Compound	Symmetry	System	Method	E_surf [J/m²]
CdSc2O4	Pnma	(001) surface plane	r²SCAN	1.07
silver pertechnetate	I41/amd	(101) surface plane	r²SCAN+rVV10	0.30
Sc3Ir4In	Im-3m	(110) surface	r²SCAN	1.88
BaIn2O4	Pna21	(010) surface plane	r²SCAN	0.88